SiFI3(a) → SiI3(a) + F(a) on the Si-terminated (111) face of NiSi2 by r2SCAN+rVV10//rev-vdW-DF2 (remark: not checked against measurements) => reaction energy with each species adsorbed separately -1.18 eV
WSi2 (I4/mmm), C11b structure, under a constant hydrostatic pressure of 8 GPa, in tension along [001], other stresses relaxed, stress and strain counted from the hydrostatic state by PBEsol (remark: not checked against measurements; in r2SCAN an instability sets in before the peak) => ideal tensile strength (ITS, first local maximum in true stress) 42.9 GPa, engineering strain at the peak of the tensile stress–strain curve 20 %
clean Cu(111), Si atom (bonded to 2 H and 2 Cl, and to 2 Cu of the surface) of intact adsorbed SiH2Cl2, coverage 1.14 per nm² by r2SCAN+rVV10 => bond length d(Si-H) 1.68 Å, bond length d(Si-Cl) 2.07 Å, r(Si_ads–Cu_surf) 2.30 Å, Δz above the uppermost heavy atom of the adsorbate-free surface 2.0 Å
indium nitride (P6_3mc, hexagonal), tin on the indium site at the (10-10) inversion domain boundary (IDB*), charge +1 by HSE06 on r2SCAN geometries (remark: not checked against measurements) => ΔE_seg (site adjacent to the fault plane, nearest position, negative = segregation favored) 0.031 eV, E_seg at the most stable site near the fault, negative for binding -0.094 eV
NH3 adsorbed on the Rh(111) surface precovered with 6.0 × 10^14 Cl atoms/cm², 1.01 nm² cell by rev-vdW-DF2 => minimum adsorbate–surface N–Rh distance 2.13 Å, N–H bond length in the adsorbate 1.03 Å
Ir lattice-matched in-plane to an Pd(110) substrate by RPBE (remark: the same calculation in r2SCAN+rVV10 missed its lab check on wetting; the slab's magnetism may be an artefact) => ΔE per atom for adding monolayer 2 from unstrained bulk metal -0.24 eV
second transition state in the aqueous cleavage of the Si-Cl bond of SiCl3-Cl by HF, 3 further explicit waters, etchant at 1 mol/L, associative path; at this point: Si-Cl breaks by B3LYP-D4/C-PCM => Si(central)–Cl(leaving) bond length 2.725 Å, imaginary frequency magnitude 132 cm^-1
MoPt2 (Immm) by RPBE (remark: not checked against measurements; the lattice has imaginary phonons at 295 K in one or more functionals) => ρ₀λ product along a (constant mean free path approximation) 5.20 ×10⁻¹⁶ Ω m², product of bulk resistivity and electron mean free path for current along b, with constant mean free path 10.9 ×10⁻¹⁶ Ω m², resistivity–mean free path product for transport along c, constant-λ approximation 15.4 ×10⁻¹⁶ Ω m², direction-averaged ρ₀λ product (constant mean free path approximation) 8.59 ×10⁻¹⁶ Ω m²